First-principles data

Calculations on adsorbed BO on Ru(0001) with rev-vdW-DF2 (remark: this method missed its lab check) yield a formation energy (gas-phase references: BH3, H2O, H2) of -2.18 eV.
Calculations on an O-O dimer formed by self-trapped holes (peroxide, defect charge +2) in an amorphous oxide with cation ratio In:Ga:Zn = 1:1:2 (on atoms within a few Å of an O site at the top of the valence band, originally bonded to Ga at 1.82 Å, Zn at 1.90 Å, Zn at 2.03 Å, Zn at 2.22 Å, Fermi level at the conduction band minimum, against the perfect film) with r2SCAN (remark: a learned potential made the glass; not checked against measurements, and a related check on crystals missed; one site in one model; the holes would rather be in the valence band) yield a formation energy in charge state +2 of 3.17 eV.
With HSE06 (relaxed in HSE06), we obtain for a-InGaZnO4 containing one excess H2O as molecular water or two hydroxyls (at a site beside a void where it rests at charge 0 as two hydroxyls, with O bonded to Zn at 1.92 Å, In at 2.11 Å, Zn at 2.24 Å, and O bonded to Ga at 1.96 Å, Zn at 2.17 Å, Ga at 2.20 Å, Fermi level at the conduction band minimum, against water vapour) (remark: a learned potential made the glass; not checked against measurements, and a related check on crystals missed; without dispersion; one site in one model) a formation energy in charge state 0 of -0.84 eV.
Calculations on Si2 adsorbed on Al-terminated γ-TiAl(110) with r2SCAN+rVV10//rev-vdW-DF2 (remark: the same calculation in rev-vdW-DF2 missed its lab check; the slab's lower magnetic state isn't used) yield an energy of formation from SiH4(g) and H2(g) of -0.85 eV.